## the gas-phase reaction AsCl2(OH) → AsCl2 + OH
r²SCAN-D4//PBE0-D3(BJ) results
remark: not checked against measurements
ΔH_diss(298 K) of the bond: 345.4 kJ/mol

## an adatom of Ti on free-standing monolayer GeS (puckered)
rev-vdW-DF2 results
remark: the same atoms are lower as another defect; such values missed their lab check
(+/0) CTL above the VBM: 0.67 eV
(+/0) CTL below the CBM: 0.99 eV
Fermi-level position of the +1/0 charge-state transition, with the vacuum level as zero: -4.49 eV
(0/-) CTL above the VBM: 1.83 eV
(0/-) CTL below the CBM: -0.17 eV
Fermi-level position of the 0/-1 charge-state transition, with the vacuum level as zero: -3.33 eV

## gas-phase dissociative ionization e⁻ + Co(NMe2)2 → Co(NMe2)⁺ + NMe2 + 2 e⁻
PBE0-D3(BJ)//ωB97X-D3(BJ) results
remark: not checked against measurements
Eth (thermochemical, 0 K): 9.55 eV

## Σ77 (645)[11-2] symmetric tilt grain boundary in fcc Al
r2SCAN results
shortest Al-Al contact: 2.63 Å

## rhombohedral InSe, O at an interstitial site (O(i))
r²SCAN+rVV10 results
shortest O–In bond length, q = 0: 2.03 Å

## BiNa [P4/mmm], r2SCAN-relaxed structure
PBEsol + Boltzmann transport with a constant mean free path results
remark: the same calculation in r2SCAN missed its lab check; without dispersion, so weakly bound layers or chains may lie too far apart; the lattice has imaginary phonons at 295 K in one or more functionals; so anisotropic that a polycrystal's value can lie far from the mean
apparent carrier density 1/(e·abs(⟨RH⟩)) at 295 K: 3.63 ×10²² cm⁻³
ratio of Hall mobility to mean free path (in nm) at 295 K: 1.36 cm² V⁻¹ s⁻¹

## WC [P-6m2], Ru replacing W (Ru(W))
r2SCAN results
Ru Bader charge: 0.55 e
magnetic moment on the Ru atom: 0.0 μ_B
relaxation volume: -1.5 Å^3
minimum Ru-C distance: 2.20 Å
minimum Ru-W distance: 2.83 Å

## alpha-quartz SiO2, Bi replacing Si (Bi(Si)), total magnetization (μB): 1 for q = 0, 0 for q = -1
DD-r²SCAN results
remark: one vibration describes it poorly; other motions may carry the capture; such barriers missed their lab check, and real ones can be far lower
Eb (Marcus), hole capture, q = -1: 1.85 eV

## gas-phase reaction InH2(NHMe) → InH + MeNH2
ωB97M-V//PBE0-D3(BJ) results
remark: not checked against measurements
Δ‡H at 298 K (one step): 211.0 kJ/mol
one-step free-energy barrier, ΔG‡, at T = 298 K and p = 1 bar: 209 kJ/mol
one-step free-energy barrier, ΔG‡, at T = 500 K and p = 1 bar: 209 kJ/mol
one-step free-energy barrier, ΔG‡, at T = 700 K and p = 1 bar: 209 kJ/mol

## otherwise H-covered Si(001)-2×1, band of the Si-Ge stretch of GeH3 bonded to Si (mixed with the motion of the slab's own bonds; 2 modes per cell) at the reacting site after the step Ge2H6(g) → GeH3* + GeH3* (at the two atoms of one dimer (bare Si and bare Si)), 2.4 nm² cell
rev-vdW-DF2 results
remark: the product may have lower forms
bond length averaged over the stretching bonds: 2.390 Å

## Si–O bond scission by HF(aq) at SiF2-O in the SiF2O(SiH2O)2 ring model of strained SiO2, 3 added explicit waters, c(etchant) = 1 mol/L, along the associative path
LC-ωPBE-D3(BJ)/SMD//B3LYP-D4 results
remark: this method missed its lab check
Gibbs free energy of the reactant complex relative to the separated reactants at 25 °C: 22.5 kJ/mol
free energy of TS1 with respect to the isolated reactants at 25 °C (Si–F formation with 2 H transfers): 42.8 kJ/mol
ΔG(separated reactants → intermediate adduct) at 25 °C: 24.9 kJ/mol
Gibbs energy of the Si–O cleavage/H-transfer transition state TS2 at 25 °C relative to the reactants at infinite separation: 39.4 kJ/mol
ΔG of the product complex vs. separated reactants (25 °C): 11.6 kJ/mol

## the gas-phase protolysis Ti(N(CH3)2)4 + CH3OH → Ti(N(CH3)2)3(CH3O) + HN(CH3)2
transition-state theory with Eckart tunneling on PW6B95-D3(BJ)//ωB97X-D3(BJ) results
remark: the same calculation in ωB97M-V missed its lab check on rates; overstated, as the saddle lies below the reactants
log₁₀ of the second-order rate constant (cm³ molecule⁻¹ s⁻¹) in the infinite-pressure limit at 100 °C: -15.4
log₁₀ of the second-order rate constant (cm³ molecule⁻¹ s⁻¹) in the infinite-pressure limit at 200 °C: -15.3
log₁₀ of the second-order rate constant (cm³ molecule⁻¹ s⁻¹) in the infinite-pressure limit at 300 °C: -15.2
log₁₀ of the second-order rate constant (cm³ molecule⁻¹ s⁻¹) in the infinite-pressure limit at 400 °C: -15.1

## one Cu atom on free-standing pristine monolayer 1T-ZrS2
RPBE on r²SCAN+rVV10 geometries results
remark: not checked against measurements; may not be converged
through-plane migration barrier across the sheet from the landing site: 2.38 eV

## Σ3 (111)[1-10] symmetric tilt grain boundary in bcc Nb
PBEsol results
remark: not checked against measurements; a lower structure of the clean boundary exists
work of separation: 3.83 J/m^2

## bare NiAl(110), O atom (bonded to C; O-C 1.16 Å; one of 2 alike) of intact adsorbed Ni(CO)4, coverage 1.08 per nm²
RPBE ΔSCF on r²SCAN+rVV10 geometries results
remark: not checked against measurements; partly dissociated, with a bond stretched by over 18%; at best metastable, as a reacted form is lower
O 1s BE shift (after adding the work function of the surface without adsorbates, reference: O attached to C in Ni(CO)4 vapor): -3.80 eV

## substitutional F at the O site in low-density amorphous InGaZnO4 (ρ = 4.75 g/cm³), site: O, original first shell: 3 Zn at 1.95/2.00/2.05 Å + 1 In at 2.06 Å
HSE06 results
remark: a learned potential made the glass; not checked against measurements; one site in one model
O vacancy filling energy relative to ½F2 (q = 0 empty, q = +1 filled, EF at the CBM, negative if exothermic): -4.32 eV
O vacancy filling energy relative to ½F2 (q = +2 empty, q = +1 filled, EF at the CBM, negative if exothermic): -4.66 eV

## the first transition state in the aqueous cleavage of the Si-Cl bond of SiCl2(OH)-Cl by F⁻, 3 further explicit waters, etchant at 1 mol/L, associative path; at this point: Si-F forms
ωB97M-V/SMD//B3LYP-D4 results
Wiberg index of the scissile Si–Cl bond to the leaving group: 0.80
net atomic charge of the silicon centre from intrinsic atomic orbitals: 1.40 e
q_IAO(leaving Cl): -0.39 e
Si-F WBO (bond being formed): 0.14

## a free-standing (101) film of 5 cation layers cut from tetragonal (P42/nmc) HfO2, indexed on a 3.6 × 3.6 × 5.2 Å cell, with 5 H2O taken up on each face per 45 Å² cell
PBEsol on r²SCAN+rVV10 geometries results
remark: the same calculation in r2SCAN+rVV10 missed its lab check; it may have no barrier to the lower form; only metastable
surface energy (mean of both faces, relative to the crystal and free H2O at 0 K): -0.7 J/m^2
adsorption energy per H2O relative to the bare film (negative if favorable): -1.064 eV

## wurtzite ZnS with Ca on 16.7% of the cation sites, stress-free, one quasi-random Zn40Ca8S48 cell
HSE06 results
remark: not checked against measurements
ε⊥(0) relative to c at fixed strain: 8.18
ε33^S (static): 9.15
ε∞,⊥: 4.81
ε∞ (E ∥ c): 4.88

## SiMe3Cl adsorbed on Ru(0001), with a full layer of H in fcc hollows, undissociated, 0.99 molecules/nm²
vdW-DF2 results
remark: not checked against measurements
adsorption energy E_ads (negative = exothermic): -0.37 eV

## bare α-Al2O3(0001), B atom (in BCl2; bonded to 2 Cl, and to 2 O of the surface) of reacted BCl3 (split into BCl2 (on Al and O) and Cl (on Al)), coverage 0.73 per nm²
r²SCAN ΔSCF on r²SCAN+rVV10 geometries results
remark: not checked against measurements; other products may be lower
B 1s binding energy shift relative to B bonded to 3 Cl in gas-phase BCl3: -1.33 eV
B 1s binding-energy shift excluding final-state relaxation, relative to B coordinated to 3 Cl in gaseous BCl3: -0.29 eV
B 1s core-level shift minus its initial-state part, relative to B bonded to 3 Cl in gas-phase BCl3: -1.04 eV

## tungsten (110) (clean starting surface, added hydrogen coverage 14.2 nm⁻²), recoil ejection of W from the surface, kick along the outward normal to the W atom, which has 10 W-W and 3 W-H bonds to the surface and lies 1.10 Å below the highest atom, 0.85 nm² cell at 0 K
r²SCAN molecular dynamics results
remark: this method missed its lab check on differences between elements' cohesive energies; the free atom's calculated spin isn't the real one's; it probably has to squeeze past another atom; from the kinematics of one elastic head-on hit from behind, so not a sputtering threshold
lowest helium ion kinetic energy that can impart the threshold recoil: 133 eV
lowest neon ion kinetic energy that can impart the threshold recoil: 31.1 eV
lowest argon ion kinetic energy that can impart the threshold recoil: 18.9 eV
lowest krypton ion kinetic energy that can impart the threshold recoil: 12.9 eV
lowest xenon ion kinetic energy that can impart the threshold recoil: 11.4 eV
minimum incident electron energy to transfer the threshold recoil energy: 590 keV

## freestanding Hf0.5Zr0.5O2 membrane with (010) faces and 6 cation layers, derived from the monoclinic P21/c polymorph, interleaved Hf and Zr planes, top and bottom surfaces each with 2 HF adsorbed per 27 Å² cell
r²SCAN+rVV10 results
remark: not checked against measurements
surface stress along the 5.11 Å cell edge (tensile positive): -0.98 N/m
surface stress σs perpendicular to the 5.11 Å cell vector (negative if compressive): -1.22 N/m
absolute value of the shear surface stress τxy with x parallel to the 5.11 Å lattice vector: 0.48 N/m

## wurtzite GaN, vacancy–Cd defect pair (V(N)–Cd(Ga)), total magnetization (μB): 0 for q = +2, 1 for q = +1
r2SCAN results
remark: one charge is never the lowest (negative U); such barriers missed their lab check, and real ones can be far lower
electron capture barrier Eb (classical, CCD, initial charge state q = +2): 0.59 eV
Marcus activation energy for electron capture by the defect in charge state +2: 0.80 eV
classical hole capture barrier at charge +1 from the configuration coordinate diagram: 0.16 eV
Eb (Marcus), hole capture, q = +1: 0.16 eV

## initially bare bixbyite Y2O3(111), after adsorbing 6.2 HCl per nm², 1.94 nm² cell
r²SCAN+rVV10 results
remark: a rebuilt layer, which a real surface needn't reach
q_Cl from Bader charge analysis, averaged over added Cl with 3 Y in the first coordination shell: -0.78 e
mean Cl-Y bond length for added chlorine bonded to 3 Y: 2.842 Å

## TaN [P-6m2], WC-type, [0001] tension under a constant hydrostatic pressure of 8 GPa, other stress components relaxed, stress and strain relative to the hydrostatic state
r2SCAN results
remark: past the first instability in r2SCAN
lowest vibrational frequency of a small supercell strained 17.5% in tension (rigid translations removed, imaginary shown as negative): -5.13 THz
lowest vibrational frequency of a small supercell strained 27.5% in tension (rigid translations removed, imaginary shown as negative): -13.96 THz

## amorphous 1:4:1 indium-gallium-zinc oxide, O atom (bonded to 1 In and 2 Ga; 3.35 Å from the defect) at an O vacancy (charge +2; the missing O was bonded to 1 In and 2 Ga; nearest metals Ga at 2.4 Å, In at 2.5 Å, Ga at 2.9 Å, Ga at 2.9 Å and Ga at 3.3 Å)
r2SCAN results
remark: such values missed their lab check; a learned potential made the glass
¹⁷O NMR quadrupolar coupling parameter C_Q: 5.21 MHz
quadrupolar asymmetry: 0.36

## (-201)-oriented freestanding β-Ga2O3 (C2/m) film 10 cation layers thick, orientation given in the axes of a 12.2 × 3.0 × 5.8 Å cell, both faces clean
r²SCAN+rVV10 results
remark: this method missed its lab check
relative change in interlayer spacing from the bulk value for cation layers 1 and 2 (layer 1 at the surface, mean of the two faces): -26.4 %
relative change in interlayer spacing from the bulk value for cation layers 2 and 3 (layer 1 at the surface, mean of the two faces): 5.9 %
relative change in interlayer spacing from the bulk value for cation layers 3 and 4 (layer 1 at the surface, mean of the two faces): 0.3 %
relative change in interlayer spacing from the bulk value for cation layers 4 and 5 (layer 1 at the surface, mean of the two faces): -0.4 %
relative change in interlayer spacing from the bulk value for cation layers 5 and 6 (layer 1 at the surface, mean of the two faces): -0.2 %

## gaseous [Ti(NH2)4]2
PBE0-D3(BJ) results
shortest Ti-N bond length (center to ligand): 1.904 Å
r_max(Ti–N), central atom to ligand: 2.390 Å
central Ti atomic charge from intrinsic atomic orbitals: 1.46 e
QTAIM atomic charge q(Ti) at the central atom: 2.24 e
central atom–central atom distance: 2.948 Å

## trigonal YOF, Na at an interstitial site (Na(i))
DD-RSH-CAM results
remark: this charge state isn't settled
shortest Na–F bond length, q = -1: 2.25 Å

## IrO2 [P42/mnm], H trapped at a vacancy of O
r²SCAN+rVV10 on rescaled r²SCAN geometries results
remark: not checked against measurements
base-10 logarithm of the number of vacancies per host atom needed to bind half of the hydrogen atoms at 100 °C: -13.3
base-10 logarithm of the number of vacancies per host atom needed to bind half of the hydrogen atoms at 400 °C: -7.4
base-10 logarithm of the number of vacancies per host atom needed to bind half of the hydrogen atoms at 800 °C: -4.8

## H-terminated Ge(001)-(2×1), band of the bend of H bonded to two Ge (mixed with the bend of GeH bonded to two Ge; the higher in wavenumber of 2 such; one mode per cell) at the reacting site after the step H* + H* → H2(g) (with both atoms from the first of two neighbouring top atoms that aren't dimerised (GeH-H and GeH-H); each site atom also has an outer H), 2.6 nm² surface cell
rev-vdW-DF2 results
remark: not checked against measurements; the product may have lower forms
absolute IR intensity A per cell (E-field perpendicular to the surface): 2.1 km/mol